At the GGA-PBEsol level, Ru2CoNi (space group R-3m, rhombohedral) (-1.2% biaxial strain in the (11-20) plane) shows a magnetization M of 0.22 μ_B/atom.

According to HSE06, CrNiSe2 (space group P-3m1) has a magnetization M of 0.50 μ_B/atom.

At the HSE03 level, TiNbO4 (space group P-421m) shows a magnetization M of 0.17 μ_B/atom.

According to vdW-DF-cx, Ba2RuVO6 (space group P4/mmm) has a magnetization M of 0.14 μ_B/atom.

According to GGA-PBE, CaMn4O8 (space group R-3m, rhombohedral) (+1% biaxial strain in the (0001) plane, other dimensions held) has a magnetization M of 0.77 μ_B/atom.

At the r²SCAN level, CsMnHfF7 (space group Cmcm, orthorhombic) shows a magnetization M of 0.50 μ_B/atom.

According to PBE+U, β-TeVO4 has a magnetization M of 0.17 μ_B/atom.

According to GGA-PBE, rock-salt chromium(III) nitride (remark: not the ground state) has a magnetization M of 1.04 μ_B/atom.

According to optB88-vdW, titanium(II) chloride (space group P-3m1, trigonal) (remark: doubtful) has a magnetization M of 0.07 μ_B/atom.

According to LDA, BiVS4 (space group P-6m2, hexagonal) (+1.6% uniaxial strain along [11-20]) has a magnetization M of 0.10 μ_B/atom.

According to PBE+D3(BJ), AlVAs2I2 (space group Amm2, orthorhombic) (+1.5% uniaxial strain along [100]) has a magnetization M of 0.00 μ_B/atom.

At the GGA-PBE level, BaMnAu2 (space group P4/mmm, tetragonal) (+1% biaxial strain in the (110) plane, other dimensions held) shows a magnetization M of 1.06 μ_B/atom.

At the PW91 level, VTaO4 (space group Cmmm, orthorhombic) (at 20 GPa) shows a magnetization M of 0.33 μ_B/atom.

At the GGA-PBEsol level, distrontium rhodate (space group I4/mmm, tetragonal) shows a magnetization M of 0.14 μ_B/atom.

At the GGA-PBE level, MnAuSb (space group P4/nmm, tetragonal) shows a magnetization M of 0.00 μ_B/atom.

At the GGA-PBEsol level, Co3Au3Sn2 (space group P-6m2, hexagonal) shows a magnetization M of 0.40 μ_B/atom.

According to RPBE, Ru2Co3Au3 (space group P4mm) has a magnetization M of 0.99 μ_B/atom.

According to GGA-PBEsol, CoNiCuAl3 (space group Pm, monoclinic) (-2.25% biaxial strain in the (010) plane) has a magnetization M of 0.07 μ_B/atom.

According to RPBE, CoAg3 (space group P-6m2, hexagonal) (+2% biaxial strain in the (0001) plane) has a magnetization M of 0.46 μ_B/atom.

At the PBE+U level, NaCoCl3 (space group Cmcm, orthorhombic) (+1.6% biaxial strain in the (001) plane) shows a magnetization M of 0.60 μ_B/atom.

According to TPSS, Fe2CuPt3Ni2 (space group Pmmm, orthorhombic) (remark: not the ground state) has a magnetization M of 1.07 μ_B/atom.

According to GGA-PBEsol, Fe2PtNi (space group Pmmm) has a magnetization M of 1.60 μ_B/atom.

According to r²SCAN, MnFeGe2 (space group P21, monoclinic) (-0.8% uniaxial strain along [100]) has a magnetization M of 1.07 μ_B/atom.

According to r²SCAN, FePb2TaO6 (space group Fm-3m, cubic) (remark: not the ground state) has a magnetization M of 0.50 μ_B/atom.